According to HSE06, the (110) surface of Fe3Pt2Ni5 in P4/mmm (5.5 Å film) (remark: doubtful: it includes the strain energy of another functional's geometry) has a specific surface energy of 1.8 J m-2.
According to PBEsol, a tetragonal CoPt<sub>5</sub>Ni<sub>4</sub>(110) slab in P4/mmm, No. 123 (7.6 Å thick layer) has a N(E) within ~0.2 eV of E<sub>F</sub> of 1.494 states/eV per atom, a degree of spin polarisation around E<sub>F</sub> of -48.49 % and a largest single-site spin moment (m<sub>max</sub>) of 2.033 μ_B.
According to GAM, tetragonal Pt<sub>5</sub>Pd in P4/mmm, No. 123 (remark: doubtful: it includes the strain energy of another functional's geometry) has an enthalpy of formation of 0.0 eV per atom.
At the r2SCAN level, monoclinic Rb<sub>3</sub>LiAg<sub>2</sub>BiSb in Pm, No. 6 shows a calculated band gap E<sub>g</sub> of 1.0 eV.
According to HSEsol, a cubic cesium potassium antimonide(110) slab (9.1 Å thick layer) has an EA of 2.3 eV. Experiment gives CsK2Sb (cubic, Fm-3m) an electron affinity of 1.1 eV (p-type).
According to PBEsol, MoCo8 in I4/mmm has a V/N of 11 Å3/atom.
At the LDA level, a Ge substitutional on As in monoclinic Y<sub>4</sub>SbAsSe<sub>2</sub> in P2/m, No. 10 (1 out of 4) (remark: doubtful: it includes the strain energy of another functional's geometry) shows an energy of substitution of 1.2 eV.
According to SG4, monoclinic Pb<sub>3</sub>SnS<sub>4</sub> in P2<sub>1</sub>/m, No. 11 has a calculated occupied-unoccupied gap of 0.135 eV.
According to r2SCAN+D4, hexagonal gallium(III) sulfide (remark: doubtful: it includes the strain energy of another functional's geometry) has an enthalpy of formation of -0.9 eV per atom. As measured, Ga2S3 (Cc) has a formation enthalpy of -122.8 kcal/mol, or -1.065 eV/atom (298 K).
At the r2SCAN level, a Ba substitutional on Sr in orthorhombic SrPd<sub>2</sub>Ga<sub>5</sub> in Immm, No. 71 (1 out of 4) shows an energy of substitution of 0.0 eV.
At the HSE06 level, ZnIr2Te4 in I41/amd shows a calculated largest eigenvalue gap in the neighborhood of the Fermi level of 1.085 eV and a calculated occupied-unoccupied gap of 1.085 eV.
According to r2SCAN, a neutral vacant Sn site in tetragonal Cr<sub>2</sub>Ni<sub>9</sub>Sn in P4/mmm, No. 123 (48-site supercell, all Δμ = 0 relative to the elemental phases) has a defect formation enthalpy ΔH<sub>f</sub> of 2.5 eV.